Calculated properties

formula & system & method & remark & result \\
\hline
am-InGaZnO$_{4}$ & O atom (bonded to 1 In, 2 Ga and 1 Zn; 2.88 Å from the defect) at an O vacancy holding one H (charge +1; as H on metal; the missing O was bonded to 2 In, 1 Ga and 1 Zn; nearest metals In at 2.0 Å, Zn at 2.1 Å, Ga at 2.2 Å, In at 2.8 Å and Zn at 3.2 Å) & LAK on r2SCAN geometries & such values missed their lab check; a learned potential made the glass & electric quadrupole coupling constant C_Q of the O-17 nucleus -2.60 MHz \\
amorphous In-Ga-Zn oxide (In:Ga:Zn = 2:2:1) & O atom (bonded to 3 In and 1 Ga at 1.89 to 2.32 Å), defect-free, quenched sample 7 & r2SCAN with semicore states & such values missed their lab check; a learned potential made the glass & electric quadrupole coupling constant C_Q of the O-17 nucleus -2.90 MHz \\
amorphous In-Ga-Zn oxide (In:Ga:Zn = 1:3:6) & O atom (bonded to 1 Ga and 2 Zn; 3.91 Å from the defect) at interstitial H (charge +1; as a hydroxyl; nearest metals Ga at 2.4 Å, Zn at 2.6 Å, Zn at 2.7 Å, Zn at 2.8 Å and Ga at 3.2 Å) & LAK on r2SCAN geometries & such values missed their lab check; a learned potential made the glass & electric quadrupole coupling constant C_Q of the O-17 nucleus 5.03 MHz \\
amorphous InGaZnO_x (In/Ga/Zn molar ratio 3/1/1) & O atom (bonded to 1 In and 3 Zn; to 1 In and 2 Zn without the defect; 2.68 Å from the defect) at interstitial H (charge +1; as a hydroxyl; nearest metals Zn at 2.5 Å, In at 2.7 Å, Zn at 2.7 Å, In at 2.8 Å and Zn at 2.8 Å) & LAK on r2SCAN geometries & such values missed their lab check; a learned potential made the glass & electric quadrupole coupling constant C_Q of the O-17 nucleus 4.58 MHz \\
amorphous In-Ga-Zn oxide (In:Ga:Zn = 5:1:6) & O atom (bonded to 1 In, 1 Ga and 1 Zn; 3.06 Å from the defect) at an O vacancy (charge 0; the missing O was bonded to 2 In and 2 Zn; nearest metals Zn at 1.7 Å, In at 1.8 Å, In at 2.0 Å, Zn at 2.4 Å and Zn at 3.1 Å) & r²SCAN & such values missed their lab check; a learned potential made the glass; the sign means little, as η is near 1 & electric quadrupole coupling constant C_Q of the O-17 nucleus -3.62 MHz; quadrupolar asymmetry parameter η$_{Q}$ 0.98 \\
amorphous In-Ga-Zn oxide (In:Ga:Zn = 2:1:1) & O atom (bonded to 2 In and 2 Zn; 3.24 Å from the defect) at interstitial H (charge -1; as H on metal; nearest metals Ga at 1.8 Å, In at 2.0 Å, Zn at 2.5 Å, In at 3.1 Å and Ga at 3.2 Å) & r²SCAN & such values missed their lab check; a learned potential made the glass; usually not the lowest form at this charge; the sign means little, as η is near 1 & electric quadrupole coupling constant C_Q of the O-17 nucleus 1.81 MHz; quadrupolar asymmetry parameter η$_{Q}$ 0.98 \\
amorphous InGaZnO_x (In/Ga/Zn molar ratio 1/1/4) & O atom (bonded to 1 In and 3 Zn; 3.36 Å from the defect) at an O vacancy holding one H (charge -1; as H on metal; the missing O was bonded to 4 Zn; nearest metals Zn at 1.9 Å, Zn at 2.1 Å, Zn at 2.1 Å, Zn at 2.8 Å and Zn at 3.0 Å) & HSE06 on r2SCAN geometries & such values missed their lab check; a learned potential made the glass; it may ionize in a larger cell; metals trap two of the electrons, and in HSE06 such forms are almost never as stable as charge +1 & electric quadrupole coupling constant C_Q of the O-17 nucleus -3.17 MHz \\
amorphous InGaZnO_x (In/Ga/Zn molar ratio 1/1/2) & O atom (bonded to 1 In and 2 Zn; 3.54 Å from the defect) at interstitial H (charge +1; as a hydroxyl; nearest metals Zn at 2.5 Å, Zn at 2.6 Å, In at 2.8 Å, Zn at 2.8 Å and Zn at 2.9 Å) & LAK on r2SCAN geometries & such values missed their lab check; a learned potential made the glass & electric quadrupole coupling constant C_Q of the O-17 nucleus 4.51 MHz \\
amorphous In-Ga-Zn oxide (In:Ga:Zn = 10:1:1) & O atom (bonded to 4 In at 2.10 to 2.36 Å), defect-free, quenched sample 3 & HSE06 on r2SCAN geometries & such values missed their lab check; a learned potential made the glass & electric quadrupole coupling constant C_Q of the O-17 nucleus -2.39 MHz \\
amorphous oxide of In and Ga in the atomic ratio 1:2 & O atom (bonded to 2 In and 2 Ga at 2.02 to 2.33 Å), defect-free, melt-quenched sample 1 & r²SCAN & such values missed their lab check; a learned potential made the glass; the sign means little, as η is near 1 & electric quadrupole coupling constant C_Q of the O-17 nucleus 2.55 MHz; quadrupolar asymmetry parameter η$_{Q}$ 0.95 \\
amorphous InGaZnO_x (In/Ga/Zn molar ratio 1/3/2) & O atom (bonded to 3 Ga at 1.87 to 1.89 Å), defect-free, melt-quenched sample 2 & r²SCAN & such values missed their lab check; a learned potential made the glass & electric quadrupole coupling constant C_Q of the O-17 nucleus 6.07 MHz; quadrupolar asymmetry parameter η$_{Q}$ 0.04 \\
amorphous oxide of Ga and Zn in the atomic ratio 5:1 & O atom (bonded to 3 Ga and 1 Zn; 3.31 Å from the defect) at an O vacancy holding one H (charge -1; as H on metal; the missing O was bonded to 2 Ga and 1 Zn; nearest metals Ga at 1.2 Å, Ga at 1.8 Å, Zn at 2.5 Å, Ga at 3.3 Å and Ga at 3.3 Å) & r²SCAN & such values missed their lab check; a learned potential made the glass; metals trap two of the electrons, and in HSE06 such forms are almost never as stable as charge +1 & electric quadrupole coupling constant C_Q of the O-17 nucleus 2.79 MHz; quadrupolar asymmetry parameter η$_{Q}$ 0.74 \\
amorphous oxide of In and Ga in the atomic ratio 3:1 & O atom (bonded to 2 In and 1 Ga; 3.44 Å from the defect) at an O vacancy (charge 0; the missing O was bonded to 2 In and 1 Ga; nearest metals Ga at 1.6 Å, In at 2.2 Å, In at 2.6 Å, Ga at 3.0 Å and In at 3.6 Å) & HSE06 on r2SCAN geometries & such values missed their lab check; a learned potential made the glass & electric quadrupole coupling constant C_Q of the O-17 nucleus 5.55 MHz \\
amorphous InGaZnO_x (In/Ga/Zn molar ratio 4/1/1) & O atom (bonded to 3 In and 1 Ga; 2.88 Å from the defect) at interstitial H (charge -1; as H on metal; nearest metals In at 1.8 Å, In at 2.0 Å, In at 2.9 Å, In at 3.0 Å and Ga at 3.0 Å) & HSE06 on r2SCAN geometries & such values missed their lab check; a learned potential made the glass; usually not the lowest form at this charge & electric quadrupole coupling constant C_Q of the O-17 nucleus 2.80 MHz \\
amorphous InGaZnO_x (In/Ga/Zn molar ratio 2/1/3) & O atom (bonded to 2 In and 2 Zn; to 1 In and 3 Zn without the defect; 3.04 Å from the defect) at an O vacancy holding one H (charge +1; as H on metal; the missing O was bonded to 1 In and 2 Zn; nearest metals Zn at 2.0 Å, Zn at 2.2 Å, In at 2.5 Å, Zn at 3.0 Å and In at 3.1 Å) & r²SCAN & such values missed their lab check; a learned potential made the glass & electric quadrupole coupling constant C_Q of the O-17 nucleus -1.65 MHz; quadrupolar asymmetry parameter η$_{Q}$ 0.48 \\
amorphous oxide of In and Zn in the atomic ratio 2:1 & O atom (bonded to 3 In at 2.12 to 2.23 Å), defect-free, melt-quenched sample 1 & r2SCAN with semicore states & such values missed their lab check; a learned potential made the glass & electric quadrupole coupling constant C_Q of the O-17 nucleus 3.92 MHz \\
amorphous In-Ga-Zn oxide (In:Ga:Zn = 3:1:2) & O atom (bonded to 2 In and 2 Zn at 1.96 to 2.18 Å), defect-free, quenched sample 4 & LAK on r2SCAN geometries & such values missed their lab check; a learned potential made the glass & electric quadrupole coupling constant C_Q of the O-17 nucleus 1.61 MHz \\
amorphous oxide of Ga and Zn in the atomic ratio 1:2 & O atom (bonded to 2 Ga and 2 Zn; 3.36 Å from the defect) at an O vacancy (charge +2; the missing O was bonded to 2 Ga and 2 Zn; nearest metals Zn at 1.6 Å, Zn at 2.1 Å, Ga at 2.4 Å, Ga at 2.9 Å and Zn at 3.1 Å) & r²SCAN & such values missed their lab check; a learned potential made the glass; includes a lasting rearrangement of the glass & electric quadrupole coupling constant C_Q of the O-17 nucleus -2.63 MHz; quadrupolar asymmetry parameter η$_{Q}$ 0.39 \\